Mn5Co in P-62m, no. 189
functional: DFT (LDA)
DOS within ~0.2 eV of EF: 1.213 states/eV per atom

BaTiS3 in Pm-3m, no. 221
functional: DFT-PBEsol
DOS within ~0.2 eV of EF: 0.265 states/eV per atom
Hill-averaged shear modulus GH: 41.29 GPa
Young's modulus (Voigt–Reuss–Hill average): 106.1 GPa
elastic stiffness constant C11: 140.6 GPa
elastic stiffness constant C12: 52.77 GPa
elastic stiffness constant C44: 39.63 GPa

B2 IrAl in Pm-3m, +1.5% biaxial strain in the (111) plane, other dimensions held
functional: optB88-vdW
DOS within ~0.2 eV of EF: 0.434 states/eV per atom
strain-induced change in total energy: 9.579 meV per atom
direction-averaged in-plane stress σip (positive for tension): 6.914 GPa

Fe2PtNiN in P4/mmm, no. 123, pressure: 15 GPa
functional: DFT-r2SCAN
DOS within ~0.2 eV of EF: 0.529 states/eV per atom
spin polarisation in the vicinity of the Fermi level: -68.58 %
highest spin moment of any atom: 2.767 μ_B
orbital magnetic moment of the most magnetic element: 0.042 μ_B

Ni3AgSn2Sb in Cm, no. 8, pressure: 12 GPa
functional: DFT-PBEsol
DOS within ~0.2 eV of EF: 0.410 states/eV per atom

PtNb2S4Se2 in C2/m, no. 12
functional: rVV10
DOS within ~0.2 eV of EF: 0.189 states/eV per atom

MoMg6 in Fm-3m, no. 225
functional: DFT (LDA)
DOS within ~0.2 eV of EF: 0.864 states/eV per atom
Hill-averaged shear modulus GH: 25.32 GPa
Young's modulus (Voigt–Reuss–Hill average): 66.15 GPa
elastic stiffness constant C11: 75.83 GPa
elastic stiffness constant C12: 47.42 GPa
elastic stiffness constant C44: 37.27 GPa

MnCoB2 in Pmc21, at 8 GPa
functional: DFT-r2SCAN
DOS within ~0.2 eV of EF: 0.382 states/eV per atom
spin polarisation in the vicinity of the Fermi level: -53.42 %
highest spin moment of any atom: 2.148 μ_B
orbital magnetic moment of the most magnetic element: 0.013 μ_B